Formula; System; Functional; Remark; Result
t-Hf0.5Zr0.5O2 (100) slab in vacuum (P42/nmc, 8 cation layers); indexed on a 3.6 × 3.6 × 5.2 Å cell, Hf and Zr in alternate planes, with 3 HF taken up on each face per 37 Å² cell; one-shot HSE06 on r²SCAN+rVV10 orbitals and geometries; "not checked against measurements; it may have no barrier to the lower form; only metastable"; "surface energy σ (mean of both faces, relative to the crystal and free HF at 0 K) -0.8 J/m²; ΔE vs. bulk m-phase (P21/c) and free HF at 0 K -116.3 meV per cation"
a free-standing (112) film of 8 cation layers cut from tetragonal (P42/nmc) HfO2; indexed on a 3.6 × 3.6 × 5.2 Å cell, with 3 × (O replaced by 2 F) on each face per 36 Å² cell; PBEsol on r²SCAN+rVV10 geometries; "not checked against measurements; it may have no barrier to the lower form; only metastable"; "surface energy σ (mean of both faces, relative to the crystal and free HF and H2O at 0 K) -0.9 J/m²; relative energy ΔE with the bulk m-phase (P21/c) and isolated HF and H2O at 0 K as reference states -124.3 meV per cation; magnitude of the vacuum potential step across the slab 0.04 eV"